## methyl-terminated amorphous SiO2 with residual OH (2.8 Si-CH3 and 1.4 OH per nm²), a model of SiOCH, reaction RuCpEt(CO)2 → Ru(C5H5)Et(CO)* + CO (RuCpEt(CO)2 = dicarbonyl(cyclopentadienyl)(ethyl)ruthenium) at a full inhibitor layer of acetic acid (bound by AcOH + OH* → C2H3O2* + H2O; 0.7 per nm²), 1.45 nm² supercell
HSE06-D3(BJ)//r2SCAN+rVV10 results
remark: not checked against measurements; one patch of a glass that a learned potential made; the slab may have a lower form
reaction energy to the adsorbed products, relative to the separated reactants: 1.32 eV
energy of the separated products relative to the separated reactants: 1.60 eV